Relaxed structures from a DFT study of the reaction SiH3N(CH3)2* → SiH2N(CH3)2* + H* on Si-terminated tetragonal WSi2(112) precovered with 14.5 F per nm²

They can include metastable forms and reference structures, such as a clean host or a free molecule. Learned potentials proposed many of the starting structures, and made any amorphous part.

A slab (F18Si60W24), relaxed in rev-vdW-DF2 with the first 48 atoms held:
102
Lattice="12.8777 0 0 -3.2607 9.6582 0 0 0 27.5" pbc="T T F"
Si 3.079 3.092 6
Si 9.518 3.092 6
Si -0.154 6.311 6
Si 6.285 6.311 6
Si 3.051 9.531 6
Si 9.49 9.531 6
Si 5.51 2.3 6.67
Si 11.949 2.3 6.67
Si 2.276 5.519 6.67
Si 8.715 5.519 6.67
Si -0.957 8.739 6.67
Si 5.482 8.739 6.67
W 1.479 1.485 7.322
W 7.918 1.485 7.322
W 4.685 4.705 7.322
W 11.124 4.705 7.322
W 1.451 7.924 7.322
W 7.89 7.924 7.322
Si 3.887 0.671 7.973
Si 10.326 0.671 7.973
Si 0.654 3.89 7.973
Si 7.093 3.89 7.973
Si 3.86 7.109 7.973
Si 10.299 7.109 7.973
Si 3.085 3.098 8.643
Si 9.524 3.098 8.643
Si -0.148 6.317 8.643
Si 6.29 6.317 8.643
Si 3.057 9.537 8.643
Si 9.496 9.537 8.643
W 5.493 2.283 9.294
W 11.932 2.283 9.294
W 2.26 5.503 9.294
W 8.699 5.503 9.294
W -0.973 8.722 9.294
W 5.465 8.722 9.294
Si 1.462 1.468 9.946
Si 7.901 1.468 9.946
Si 4.668 4.688 9.946
Si 11.107 4.688 9.946
Si 1.435 7.907 9.946
Si 7.874 7.907 9.946
Si 3.893 0.676 10.616
Si 10.332 0.676 10.616
Si 0.66 3.896 10.616
Si 7.099 3.896 10.616
Si 3.866 7.115 10.616
Si 10.304 7.115 10.616
W 3.075 3.075 11.224
W -0.184 6.283 11.244
W 6.276 6.3 11.233
W 9.477 9.521 11.221
W 9.517 3.103 11.28
W 3.031 9.52 11.257
Si 11.943 2.253 11.869
Si 2.286 5.431 11.923
Si 8.664 5.531 11.922
Si -1.053 8.731 12.034
Si 5.422 8.686 12.041
Si 5.444 2.232 12.092
Si 1.556 1.49 12.509
Si 7.926 1.516 12.531
Si 4.7 4.706 12.484
Si 1.381 7.895 12.534
Si 7.875 7.962 12.502
Si 11.093 4.677 12.709
W 10.386 0.717 13.162
W 0.669 3.86 13.171
W 7.134 3.994 13.198
W 3.846 7.085 13.243
W 3.89 0.638 13.296
W 10.267 7.127 13.261
Si -0.186 6.249 13.769
Si 9.264 2.826 14.049
Si 12.128 2.17 14.299
Si 8.933 9.016 14.438
Si 2.53 2.662 14.495
Si 8.789 5.522 14.509
Si 2.104 5.682 14.539
Si 5.68 5.678 14.458
Si 2.407 8.735 14.517
F 3.756 3.711 14.938
F 6.3 2.974 15.046
F 5.95 9.599 14.972
F 0.265 0.802 15.065
Si 5.258 1.663 15.122
Si 5.135 8.14 15.053
F -0.474 9.202 15.1
F 6.6 7.225 15.209
F 6.656 0.618 15.311
Si -1.481 7.885 15.449
F 9.39 2.839 15.68
F 8.304 8.789 15.904
F 2.11 2.212 15.983
F 5.422 5.246 15.988
F 1.896 8.36 15.998
F 2.071 5.522 16.13
F 8.663 5.527 16.111
F -0.527 6.828 16.234
F 4.826 1.731 16.644
F 4.705 8.185 16.58
F -2.22 8.49 16.725
